orthorhombic InS (space group Pnnm) by LDA -> θ_D from elastic constants 238.0 K
Hf1 O8 Si3 (space group P2/m) by r2SCAN+D3(BJ)-ATM -> θ_D from elastic constants 863.3 K
Co (space group Fm-3m) by PBE -> θ_D from elastic constants 510.6 K; vs lab value: Debye temperature 410 K (cubic)
Ru2CoSn (space group Fm-3m) by rev-vdW-DF2 -> θ_D from elastic constants 345.2 K
Al3 As4 In2 Sb1 (space group Cm) by MACE-MPA-0 (machine-learned potential) -> θ_D from elastic constants 261.7 K
chalcopyrite MgGeAs2, on the lattice of MgSiAs2 by WC -> θ_D from elastic constants 263.4 K
Ge1 Si11 (space group Cm) by Tersoff (force field) -> θ_D from elastic constants 546.5 K
Cd1 Mg2 Te4 Zn1 (space group P3m1) by PBEsol -> θ_D from elastic constants 177.5 K
wurtzite SiC by PBEsol -> θ_D from elastic constants 1140 K; vs lab value: SiC (3C, F-43m): Debye temperature 1200 K (quoted as acoustic-phonon Debye temperature, approximate)
B3BiAsSb (space group P3m1) by PBE -> θ_D from elastic constants 434.7 K
ordered Si0.5Ge0.5 (space group P-6m2) by r2SCAN -> θ_D from elastic constants 475.2 K
Pd1 Pt1 Sn2 (space group P-3m1) by PBE -> θ_D from elastic constants 219.4 K
PbGe2Te3 (space group P-3m1) by PBE -> θ_D from elastic constants 236.7 K
Cu1 Na1 O1 (space group P4/mmm) by MACE-MPA-0 (machine-learned potential) -> θ_D from elastic constants 404.1 K
WHfCAl (space group R3m) by PBE -> θ_D from elastic constants 340.7 K
C1 N1 V1 Zr1 (space group P4/mmm) by PBEsol (remark: doubtful) -> θ_D from elastic constants 773.1 K
C2 Nb1 Si1 (space group P-4m2) by PBE -> θ_D from elastic constants 452.6 K
Cu1 O2 Sr1 (space group P4/mmm), on the lattice of CaCuO2 by PBE -> θ_D from elastic constants 555.0 K
thortveitite-type Y2Si2O7 by MACE-MPA-0 (machine-learned potential) -> θ_D from elastic constants 539.4 K